DFT results

GFN1-xTB (tight binding) run on C1 Ge8 Pb1 (R3m) finished: density of states within about 0.2 eV of the Fermi level = 0.194 states/eV per atom